Calculated properties

Within r2SCAN meta-GGA, an O atom (bonded to 2 In and 1 Ga; 3.68 Å from the defect) at an O vacancy holding one H (charge -1; as H on metal; the missing O was bonded to 1 Ga and 3 Zn; nearest metals Zn at 2.0 Å, Ga at 2.0 Å, In at 2.1 Å, Zn at 2.8 Å and Ga at 2.9 Å) in amorphous InGaZnO4 quenched at 3 K/ps (remark: not checked against measurements; a learned potential made the glass; metals trap two of the electrons, and in HSE06 such forms are almost never as stable as charge +1; without the cell's charged background, about 0.2 eV higher per unit of positive charge; with the core hole its sign may differ) is found to have an initial-state O 1s binding-energy shift (relative to its element's mean in the defect-free film) of -0.43 eV and an initial-state O 1s binding-energy shift (relative to the same atom without the defect) of -0.07 eV.